First-principles data

Q: What does r²SCAN+D3(BJ) give for the point defect P_Al^{×} in zincblende aluminum phosphide (F-43m) (54 atoms per supercell) (remark: doubtful)?
A: The theoretical max. energy gap near EF is 0.893 eV.
As measured, undoped AlP (zinc blende, F-43m) has a band gap of 2.43 eV (298 K).